Calculated properties

reaction iPr-dad* → CH3CH(CH3)NCHCNCH(CH3)CH3* + H* on Co/Si-terminated CoSi2(110), iPr-dad: 1,4-diisopropyl-1,4-diazabutadiene / r2SCAN+rVV10//rev-vdW-DF2 (remark: not checked against measurements) / reaction energy relative to isolated adsorbed species, without coadsorbate interactions: -0.25 eV
Si(100)-(2×1) passivated with one Br per dimer atom (two per dimer), etch step (*Si)2SiBr2 → the surface without it + SiBr2(g) (SiBr2 leaving; once the site has reacted with 1 Br2), cell area 1.18 nm² / HSE06-D3(BJ)//r2SCAN+rVV10 (remark: not checked against measurements; includes the strain of a crowded layer; one ligand starts as a bridge to another atom; other bonds change too) / ΔE_rxn (to adsorbed products): 0.61 eV
reaction ZrCp2Cl2* + SiI3* → ZrCp2Cl* + SiClI3* on Si-terminated ZrSi2(021) (axes c < a < b) / rev-vdW-DF2 (remark: this method puts whole depositions too far uphill) / reaction energy relative to isolated adsorbed species, without coadsorbate interactions: 1.22 eV
α-AlF3(01-12) with a single AlF3 ad-unit, ligand transfer F* + TiCl4 → Cl* + TiFCl3, which hands Cl to the added Al atom (originally bonded to 5 F; already with 2 Cl in place of as many F), cell area 1.92 nm² / ωB97M-V//r2SCAN+rVV10 (remark: not checked against measurements; other bonds change too) / energy change from the separated reactants to the products as adsorbed, desorption not included: -1.21 eV
LaF3 surface with (0001) orientation, ligand transfer F* + Ga(CH3)3 → CH3* + GaF(CH3)2, which hands CH3 to a top La atom (originally bonded to 9 F), cell area 1.33 nm² / r2SCAN+rVV10 (remark: not checked against measurements; the ligand ends on another atom) / overall reaction energy, separated reactants to separated products: 1.63 eV / product desorption energy: 1.08 eV
otherwise H-capped (11-20) surface of the 4H polytype of SiC, reaction F* + H* → HF(g) (recombinative desorption) at two bonded surface atoms (Si-F and C-H), simulation cell of area 1.07 nm² / HSE06-D3(BJ)//r2SCAN+rVV10 with a ωB97M-V cluster correction (remark: not checked against measurements) / ΔE_rxn (to separated products): 4.55 eV / ΔE_rxn to the adsorbed products, prior to product desorption: 3.99 eV / desorption energy of the gas-phase product: 0.56 eV
the reaction Ti(N(CH3)2)2Cl2* → Ti(N(CH3)2)2Cl* + Cl* on Si/Ti-terminated Ti5Si3(0001) / rev-vdW-DF2 (remark: this method puts whole depositions too far uphill; the program warned about an electronic state) / reaction energy relative to isolated adsorbed species, without coadsorbate interactions: -1.39 eV
the reaction Ir(C2H4)2(acac)* + H* → Ir(C2H4)2* + Hacac* on Ir(100), Hacac: acetylacetone (enol), acac: acetylacetonate / RPBE//rev-vdW-DF2 (remark: this method puts whole depositions too far uphill; a bond is so stretched that an adsorbate may be little more than its pieces) / reaction energy relative to isolated adsorbed species, without coadsorbate interactions: -1.18 eV